| crystal | system | functional | remark | Q_Bader of Zr (final state, incl. core-hole charge) [e] |
|---|---|---|---|---|
| hydroxylated monoclinic ZrO2(-111) surface (4.5 bridging OH/nm²) | surface Zr atom (bonded to 6 O; 1.8 Å below the adsorbate-free surface's top heavy atom) beside reacted HfCp(NMe2)3 (turned into C11H24HfN3 (with H from the slab, on O)), adsorbed at an areal density of 0.75/nm² | r2SCAN on r2SCAN+rVV10 geometries | other products may be lower; less sure, as electrons probably drifted into a level that the hole pulls down | 2.63 |